compound	space group	case	theory	E − E(P1 order, 58% unlike pairs) [meV atom⁻¹]
ordered Mg$_{0.625}$Zn$_{0.375}$Se$_{0.75}$Te$_{0.25}$	P1, #1	ordered P1 structure with 54% unlike-atom pairs	PET-MAD-S 1.6+D3(BJ) (machine-learned potential)	14.56